Relaxed structures from a DFT study of these cases:
- the reaction MoOCl4 → MoOCl4* (in which the surface's O-H bond parts) on amorphous HfO2 with 6.7 OH per nm²
- the reaction MoOCl4 → MoOCl3* + Cl* on amorphous HfO2 with 6.7 OH per nm²
- the reaction O-H* + MoOCl4 → O-MoOCl3* + HCl on amorphous HfO2 with 6.7 OH per nm²
- MoOCl4 adsorbed on amorphous HfO2 with 6.7 OH per nm²

They can include metastable forms and reference structures, such as a clean host or a free molecule. Learned potentials proposed many of the starting structures, and made any amorphous part.

A slab (Cl4H14Hf28MoO64), relaxed in r2SCAN+rVV10 with the first 49 atoms held:
111
Lattice="11.0452 0 0 -0.3012 10.8186 0 0 0 32.5" pbc="T T F"
H 3.936 6.808 6
O 4.147 7.473 6.655
H 0.503 1.544 7.021
H 2.618 3.776 7.005
O 1.034 0.885 7.479
O 1.971 3.436 7.627
H 6.892 8.544 7.691
O 1.544 9.102 7.869
O 9.528 8.735 8.066
Hf 3.057 7.979 8.209
H 4.377 10.627 8.22
O 2.018 6.307 8.3
O 4.565 9.685 8.312
O 6.901 8.257 8.61
Hf -0.088 9.996 8.559
O 10.165 4.413 8.75
Hf 2.333 1.742 8.914
O 4.261 1.958 8.916
Hf 1.026 4.792 8.981
H 6.879 6.044 8.958
O 9.872 0.572 9.287
O 6.962 5.309 9.578
O 7.571 2.533 9.751
Hf 8.725 8.243 9.782
O 1.72 0.124 9.932
Hf 5.617 9.168 10.042
O 1.548 3.061 10.13
Hf 8.717 4.309 10.109
O 3.958 7.954 10.117
Hf 5.618 2.347 10.356
O 9.403 6.454 10.389
O 10.53 9.066 10.431
O 5.564 0.263 10.567
Hf 8.797 1.012 10.78
O 7.66 9.826 10.836
O 0.983 5.385 10.872
O 5.046 4.194 10.951
O 6.887 7.56 10.973
O 9.74 2.813 11.216
Hf 6.206 5.764 11.69
O 1.466 8.172 11.661
Hf 0.733 10.249 11.7
Hf -0.152 6.857 11.828
Hf 0.517 3.438 11.92
O 7.726 4.499 11.956
O 4.279 2.079 12.061
O 6.846 1.814 12.203
Hf 3.387 7.977 12.179
O 5.192 9.052 12.168
O 9.959 0.184 12.264
O 0.996 1.495 12.36
O 4.183 6.141 12.36
O 10.287 5.048 12.607
O 2.785 10.19 12.571
Hf 5.142 0.309 12.655
Hf 7.385 8.707 12.746
Hf 4.038 3.944 12.81
O 9.407 8.113 12.825
O 2.059 4.089 13.15
O 6.802 6.872 13.433
O 6.701 10.467 13.499
Hf 7.428 3.161 13.594
O 5.791 4.379 13.62
O 0.435 9.911 13.734
O 0.414 6.856 13.931
Hf 10.752 1.065 13.997
O -0.051 3.152 14.194
O 8.826 1.775 14.323
O 3.007 8.099 14.251
O 4.457 0.104 14.56
O 3.83 2.744 14.595
Hf 10.294 5.149 14.595
O 8.303 4.745 14.821
Hf 10.159 8.622 14.768
Hf 2.252 10.1 14.768
O 7.866 8.711 14.906
O 6.461 1.922 14.989
H 5.585 5.222 15.024
O 1.525 1.208 15.081
Hf 1.9 3.311 15.069
Hf 7.815 0.207 15.172
O 3.244 5.157 15.309
Hf 7.514 6.638 15.291
Hf 1.944 6.829 15.406
O 9.545 10.52 15.372
O 9.529 6.842 15.633
O 0.812 4.987 15.843
O 5.767 5.69 15.897
O 0.977 8.63 15.865
Hf 4.713 1.583 15.968
O 6.421 0.188 16.743
O 3.092 10.796 16.695
O 2.965 3.004 16.942
Hf 4.143 4.965 17.097
O 5.416 3.24 17.194
H 6.367 3.389 17.194
O 3.03 6.809 17.182
H 5.89 10.243 17.284
H 2.795 0.015 17.447
O 7.279 7.277 17.38
H 2.586 2.868 17.821
H 6.541 6.801 17.899
H 3.034 7.335 18.002
H 8.013 7.477 17.969
O 5.415 6.009 18.477
Cl 3.036 4.617 19.366
Cl 3.833 8.035 19.901
Mo 5.316 6.173 20.301
Cl 6.243 4.079 20.608
O 6.655 7.105 20.635
Cl 4.236 5.978 22.312
